Computed values

| Formula | Method | Conduction band edge minus last level energy [eV] | log₁₀ of the dark current density J_dark [A/cm²] |
|---|---|---|---|
| Si:Se (thickness 3 µm, background doping 1.5e14 cm⁻³) | VASP (PBE, full mesh) | 0.433 | -16.4 |